Simulation summary

| Formula | Symmetry | Case | Method | Remark | Result | measured |
|---|---|---|---|---|---|---|
| L21 AlCo2Ti | - | substitutional Pt on the Co site, 1 out of 16 | r²SCAN+rVV10 | doubtful: the average over energy may be far from the value at the Fermi level itself, and can even change the other way | spin polarisation of the electronic states near the Fermi level 87.29 % | - |
| TaTiW2 | F-43m, cubic | neutral O in an interstitial position, 32 atoms/cell | PBEsol | - | average DOS within approximately ±0.4 eV of the Fermi level 0.939 states/eV per atom | - |
| ordered Hf0.5Zr0.5Ir2Zn | P4/mmm, tetragonal | neutral Hf antisite on the Zr site, relative to the pure elements, supercell of 32 atoms | HSE06 | doubtful: it includes the strain energy of another functional's geometry | formation enthalpy -0.19 eV | - |
| ordered Cs0.4Li0.6At | C2/m, monoclinic | - | HSEsol | - | CBM effective mass 0.25 m_e | - |
| Au3CaSn3 | P2_1/m, monoclinic | (110) facet, 8.0 Å slab | HSE03 | - | average DOS within approximately ±0.2 eV of the Fermi level 0.310 states/eV per atom | - |
| Hf2Te3 | R-3, rhombohedral | substitutional Se on the Te site, 1 out of 18 | PET-OMAD-S (machine-learned potential) | - | energy of substitution -0.72 eV | - |
| Ga2OTi3 | P4_132, cubic | - | PBEsol+DMFT | - | largest screened d-shell local moment in the paramagnetic phase 0.096 Bohr magnetons; largest instantaneous d-shell moment m_inst 1.591 Bohr magnetons | - |
| CoNi3Pt2 | P-3m1, trigonal | (10-10) facet, 6.8 Å slab | r2SCAN | - | work function Φ 4.91 eV | - |
| GaIrMgTi | F-43m, cubic | - | PBEsol | without LO-TO splitting | maximum zone-center phonon frequency (no LO-TO splitting) 340 1/cm | - |
| AsYZr | I4/mmm, tetragonal | (100) facet, 6.1 Å slab | r2SCAN | - | average DOS within approximately ±0.2 eV of the Fermi level 1.177 states/eV per atom | - |
| reidite (zirconium silicate) | - | - | DSH | - | computed widest DOS gap near the Fermi level E_F 7.304 eV; computed E_LUMO − E_HOMO 7.304 eV | ZrSiO4 (phase not stated): band gap 6.5 eV |
| ordered PbS0.25Te0.75 | P-1, triclinic | - | LDA | doubtful | hole eff. mass (directional harmonic avg.) 0.083 m_e | - |
| Al2As4Ba2Ca | P-1, triclinic | substitutional Hg on the Al site, 1 out of 8 | PBEsol | - | energy of substitution 0.96 eV | - |
| Al5CuHf | P4/mmm, tetragonal | neutral Hf vacancy, 28 atoms/cell | HISS | - | average DOS within approximately ±0.4 eV of the Fermi level 0.296 states/eV per atom | - |
| W2TiVO8 | Imm2 | neutral W vacancy (site 1 of 2), 36-atom cell | r2SCAN | - | average DOS within approximately ±0.4 eV of the Fermi level 0.246 states/eV per atom; spin polarisation of the electronic states near the Fermi level 48.53 %; total magnetic moment per cell 6.899 Bohr magnetons; highest spin moment of any atom 1.758 Bohr magnetons | - |
| Rb2AgBiCl6 (rubidium silver bismuth chloride) | I4/m, tetragonal | (100) facet, 7.3 Å slab | LDA | - | EA 3.70 eV | - |
| C2Hf3NbSi2 | P3m1, trigonal | (11-20) facet, 8.0 Å slab | TM | - | work function Φ 3.54 eV | - |
| CCrMo | P3m1, trigonal | (11-20) facet, 7.3 Å slab | HSE06 | - | work function Φ 3.96 eV | - |
| Co4Fe6NiPd | P2/m, monoclinic | neutral N in an interstitial position, relative to the pure elements, supercell of 24 atoms | r2SCAN | doubtful: it includes the strain energy of another functional's geometry | formation enthalpy 1.01 eV | - |
| HfSe3TaTe | P3m1, trigonal | neutral Ta antisite on the Hf site, 24 atoms/cell | r²SCAN+D3(BJ) | - | average DOS within approximately ±0.4 eV of the Fermi level 0.432 states/eV per atom | - |
| Ga2AlB2As5 | Cm | (010) surface, 3.7 Å film | HSE06 | - | computed lowest direct band-gap energy E_dir 2.195 eV | - |
| Ir2ZnZr | Fm-3m, cubic | neutral Zn antisite on the Ir site, 32 atoms/cell | HISS | - | average DOS within approximately ±0.4 eV of the Fermi level 0.139 states/eV per atom | - |
| HK3OS4W | Pmn2_1, orthorhombic | substitutional Nb on the W site, 1 out of 4 | r2SCAN | - | lattice constant a 9.627 Å; unit cell dimension b 6.423 Å; unit-cell parameter c 8.139 Å; average distance from the dopant site to its nearest neighbor 1.771 Å; volume change per atom 0.306 % | - |
| Ti5IrGa2 | I4/mmm | (100) surface, 6.8 Å film | PBEsol | - | average DOS within approximately ±0.2 eV of the Fermi level 1.428 states/eV per atom | - |